DFT results

When SiH3CH3 on Si-terminated CoSi2(111) with 5.4 preadsorbed CH3 per nm² (slab area 1.12 × 10⁻¹⁴ cm² per cell) is calculated with rev-vdW-DF2 (remark: the surface itself rearranges), the C–H bond length in the adsorbate is 1.10 angstrom, the C–Si bond length in the adsorbate is 1.88 angstrom and the Si–H bond length in the adsorbate is 1.50 angstrom.